| Crystal | Space group | Case | Method | Remark | Result |
|---|---|---|---|---|---|
| wurtzite beryllium oxide | P63mc | vacancy–F complex (V(Be)–F(O)), charge -1, atom: Be with 3 O at 1.60 to 1.63 Å and 1 F at 1.68 Å, 1.7 Å from the defect | r2SCAN ΔSCF | such values missed their lab check, which had only other elements | core-level Be 1s binding-energy shift (relative to the perfect crystal) 0.27 eV |
| zinc-blende InP | F-43m | Be on In's site next to S on P's site, charge 0, atom: Be with 3 P at 2.22 Å and 1 S at 2.36 Å, part of the defect | r2SCAN ΔSCF | such values missed their lab check, which had only other elements; one k-point can split like atoms by about 0.3 eV | core-level Be 1s binding-energy shift (relative to Be on In's site at charge -1) 0.77 eV |
| β-Ga2O3 | C2/m | Be on Ga's site next to Sn on Ga's site, charge 0, on the Ga site with 4 O at 1.84 to 1.87 Å and the Ga site with 6 O at 1.94 to 2.08 Å, atom: Be with 4 O at 1.62 to 1.91 Å, part of the defect | r2SCAN ΔSCF | such values missed their lab check, which had only other elements | core-level Be 1s binding-energy shift (relative to Be on Ga's site at charge -1) 0.33 eV |
| zinc-blende gallium arsenide | F-43m | Si–Be complex (Si(Ga)–Be(Ga)), charge 0, atom: Be with 4 As at 2.28 to 2.34 Å, part of the defect | r2SCAN ΔSCF | such values missed their lab check, which had only other elements; one k-point can split like atoms by about 0.3 eV | core-level Be 1s binding-energy shift (relative to Be on Ga's site at charge -1) 0.30 eV |